Simulation summary

Ge₂SeTe (Cm, no. 8), ε_biax = +3% in the (001) plane | r2SCAN | computed energy band gap 0.3 eV
DyFe₃B₂ (P6/mmm, no. 191), shear strain of +4.5% between the [11-20] and [0001] directions | PBEsol+DMFT | largest lasting magnetic moment of any d shell in the paramagnetic regime 0.581 Bohr magnetons | largest instantaneous d-shell magnetic moment 1.790 Bohr magnetons | quasiparticle mass renormalisation 1.773
TaNbW₄Mo₂ (P-4m2, no. 115) | PET-OMat-S (machine-learned potential) | lowest optical-branch frequency at the BZ center (negative for an imaginary mode) 122.6 cm^-1
VS2 (R3m), at 0.5 GPa | r2SCAN | computed energy band gap 0.0 eV